Relaxed structures from a DFT study of the gas-phase ligand exchange Co(acac)2 + SiH2Cl2 → Co(acac)Cl + SiH2ClOC(CH3)(CHC(CH3)(O)); acac: acetylacetonate

They can include metastable forms and fragments. Learned potentials proposed many of the starting structures.

The products' complex (10 C, 2 Cl, 1 Co, 16 H, 4 O and 1 Si atoms, quartet), relaxed in ωB97X-D3(BJ):
34
pbc="F F F"
Co -0.673 1.089 -0.697
C -4.215 3.351 -1.13
H -4.317 3.288 -2.224
H -5.206 3.276 -0.663
H -3.774 4.333 -0.9
C -3.267 2.272 -0.665
O -2.105 2.318 -1.177
C -3.718 1.314 0.268
H -4.748 1.406 0.614
C -2.965 0.243 0.779
C -3.609 -0.711 1.759
H -3.022 -0.717 2.69
H -3.572 -1.729 1.34
H -4.651 -0.448 1.986
O -1.751 -0.024 0.492
C 5.579 -1.467 -0.265
H 5.922 -2.308 -0.886
H 6.036 -0.551 -0.671
H 5.902 -1.606 0.774
C 4.091 -1.343 -0.382
O 3.623 -1.314 -1.571
C 3.26 -1.286 0.75
H 3.698 -1.311 1.746
C 1.881 -1.278 0.614
C 0.957 -1.319 1.781
H 1.477 -1.611 2.702
H 0.115 -1.991 1.566
H 0.538 -0.306 1.894
O 1.281 -1.246 -0.549
Cl 1.211 1.898 0.184
Si 1.935 -0.796 -2.074
H 1.884 -1.843 -3.102
H 2.398 0.569 -2.33
Cl -0.194 -0.15 -2.652
